First-principles data

Calculations on non-crystalline Si₂₃Ge₅Te₇₂ with r2SCAN with HSE06's shift (remark: a learned potential made the glass; this method failed a lab check: Tauc gap, between like materials) yield a calculated Tauc gap of 0.999 eV. Calculations on non-crystalline SiO₁.₆₈₇N₀.₂₀₉ with r2SCAN with HSE06's shift (remark: a learned potential made the glass) yield a calculated Tauc gap of 5.65 eV and a refractive index at 633 nm of 1.533. Calculations on amorphous La31Te69 oxide with r2SCAN with HSE06's shift (remark: a learned potential made the glass) yield a calculated Tauc gap of 3.83 eV and a refractive index at 633 nm of 2.061. With r2SCAN with HSE06's shift, we obtain for non-crystalline As₂₂Ge₁₅Te₆₃ (remark: a learned potential made the glass; this method failed a lab check: Tauc gap, between like materials) a calculated Tauc gap of 0.638 eV. Calculations on non-crystalline 46.5La₂O₃-28.9Nb₂O₅-24.6SiO₂ (mol%) with r2SCAN with HSE06's shift (remark: a learned potential made the glass) yield a calculated Tauc gap of 4.68 eV and a refractive index at 633 nm of 2.042. With r2SCAN with HSE06's shift, we obtain for non-crystalline 44.5Nb₂O₅-43.8TiO₂-11.7Ta₂O₅ (mol%) (remark: a learned potential made the glass) a calculated Tauc gap of 4.14 eV and a refractive index at 633 nm of 2.243. With r2SCAN with HSE06's shift, we obtain for amorphous Hf49Ta23Mg17Al11 oxide (remark: a learned potential made the glass) a calculated Tauc gap of 5.14 eV and a refractive index at 633 nm of 2.012. Calculations on non-crystalline 83.5Ta₂O₅-16.5ZnO (mol%) with r2SCAN with HSE06's shift (remark: a learned potential made the glass) yield a calculated Tauc gap of 4.57 eV and a refractive index at 633 nm of 2.122. Calculations on non-crystalline 54SiO₂-25.5B₂O₃-20.4Al₂O₃ (mol%) with r2SCAN with HSE06's shift (remark: a learned potential made the glass) yield a calculated Tauc gap of 7.02 eV and a refractive index at 633 nm of 1.490. Calculations on non-crystalline Si₀.₆₁Ba₀.₃₉O₁.₀₅₄N₀.₃₇ with r2SCAN with HSE06's shift (remark: a learned potential made the glass) yield a calculated Tauc gap of 4.88 eV and a refractive index at 633 nm of 1.752. Calculations on amorphous Si66Al22B12 oxynitride with 18% N with r2SCAN with HSE06's shift (remark: a learned potential made the glass) yield a calculated Tauc gap of 5.97 eV and a refractive index at 633 nm of 1.592. With r2SCAN with HSE06's shift, we obtain for amorphous Ge30Si16S27Se27 (remark: a learned potential made the glass; this method failed a lab check: Tauc gap, between like materials) a calculated Tauc gap of 1.32 eV. With r2SCAN with HSE06's shift, we obtain for amorphous Hf33.9Zr2.9O42.3N20.9 (remark: a learned potential made the glass) a calculated Tauc gap of 3.47 eV and a refractive index at 633 nm of 2.362. With r2SCAN with HSE06's shift, we obtain for amorphous Si71P18Ge11 oxide (remark: a learned potential made the glass) a calculated Tauc gap of 5.91 eV and a refractive index at 633 nm of 1.492. Calculations on non-crystalline 64.6HfO₂-24.2Al₂O₃-11.2ZrO₂ (mol%) with r2SCAN with HSE06's shift (remark: a learned potential made the glass) yield a calculated Tauc gap of 5.55 eV and a refractive index at 633 nm of 1.977. Calculations on non-crystalline Ge₂₃As₂₂Ga₁₆Se₃₉ with r2SCAN with HSE06's shift (remark: a learned potential made the glass; this method failed a lab check: Tauc gap, between like materials) yield a calculated Tauc gap of 1.10 eV. Calculations on non-crystalline 86.2HfO₂-11.3SiO₂-2.6Ta₂O₅ (mol%) with r2SCAN with HSE06's shift (remark: a learned potential made the glass) yield a calculated Tauc gap of 5.34 eV and a refractive index at 633 nm of 2.035. With r2SCAN with HSE06's shift, we obtain for non-crystalline Ge₃₃Se₅₁Te₁₆ (remark: a learned potential made the glass; this method failed a lab check: Tauc gap, between like materials) a calculated Tauc gap of 1.12 eV. Calculations on non-crystalline 44.9Al₂O₃-29SiO₂-26.1TiO₂ (mol%) with r2SCAN with HSE06's shift (remark: a learned potential made the glass) yield a calculated Tauc gap of 4.44 eV and a refractive index at 633 nm of 1.779. With r2SCAN with HSE06's shift, we obtain for non-crystalline 27.4Al₂O₃-36.9HfO₂-35.7TiO₂ (mol%) (remark: a learned potential made the glass) a calculated Tauc gap of 4.26 eV and a refractive index at 633 nm of 2.068. With r2SCAN with HSE06's shift, we obtain for amorphous Ta55Si38Al7 oxide (remark: a learned potential made the glass) a calculated Tauc gap of 5.05 eV and a refractive index at 633 nm of 1.808. With r2SCAN with HSE06's shift, we obtain for amorphous La57Ti43 oxide (remark: a learned potential made the glass) a calculated Tauc gap of 4.64 eV and a refractive index at 633 nm of 2.137. Calculations on non-crystalline Si₀.₆₉B₀.₂₄Al₀.₀₇O₁.₂₇₄N₀.₃₈₁ with r2SCAN with HSE06's shift (remark: a learned potential made the glass) yield a calculated Tauc gap of 5.52 eV and a refractive index at 633 nm of 1.571. With r2SCAN with HSE06's shift, we obtain for amorphous Si60Mg32Al8 oxide (remark: a learned potential made the glass) a calculated Tauc gap of 6.28 eV and a refractive index at 633 nm of 1.556. Calculations on non-crystalline 75TiO₂-13.1Ta₂O₅-11.9Nb₂O₅ (mol%) with r2SCAN with HSE06's shift (remark: a learned potential made the glass) yield a calculated Tauc gap of 4.09 eV and a refractive index at 633 nm of 2.335. With r2SCAN with HSE06's shift, we obtain for non-crystalline 57.8ZrO₂-15.6Al₂O₃-19.7SiO₂-6.9HfO₂ (mol%) (remark: a learned potential made the glass) a calculated Tauc gap of 5.40 eV and a refractive index at 633 nm of 1.957. With r2SCAN with HSE06's shift, we obtain for non-crystalline As₄₈Se₄₀Te₁₂ (remark: a learned potential made the glass; this method failed a lab check: Tauc gap, between like materials) a calculated Tauc gap of 1.16 eV. Calculations on non-crystalline 22ZnO-5TiO₂-73TeO₂ (mol%) with r2SCAN with HSE06's shift (remark: a learned potential made the glass) yield a calculated Tauc gap of 3.64 eV and a refractive index at 633 nm of 2.158. Calculations on non-crystalline Si₀.₅₇Al₀.₃₁Ca₀.₁₂O₁.₃₂N₀.₂₇ with r2SCAN with HSE06's shift (remark: a learned potential made the glass) yield a calculated Tauc gap of 5.72 eV and a refractive index at 633 nm of 1.642. Calculations on non-crystalline 60SnO₂-28.9MgO-11.1Ga₂O₃ (mol%) with r2SCAN with HSE06's shift (remark: a learned potential made the glass) yield a calculated Tauc gap of 2.75 eV and a refractive index at 633 nm of 1.961. Calculations on non-crystalline 80.4SiO₂-16.5SrO-3.1Na₂O (mol%) with r2SCAN with HSE06's shift (remark: a learned potential made the glass) yield a calculated Tauc gap of 6.63 eV and a refractive index at 633 nm of 1.526. With r2SCAN with HSE06's shift, we obtain for non-crystalline 35.1Al₂O₃-33.8TiO₂-31.1SiO₂ (mol%) (remark: a learned potential made the glass) a calculated Tauc gap of 4.43 eV and a refractive index at 633 nm of 1.804.